formula	space group	case	theory	result
super-tetragonal bismuth iron oxide	-	+2.4% uniaxial strain along [110], other dimensions held	PBEsol+DMFT	largest paramagnetic-state d-shell local moment at long times 4.674 μB; maximum equal-time d-shell moment 4.704 μB
Ta2FeIr3	Cmmm	-	PBEsol+DMFT	largest paramagnetic-state d-shell local moment at long times 0.385 μB; maximum equal-time d-shell moment 1.818 μB; m*/m_band 1.267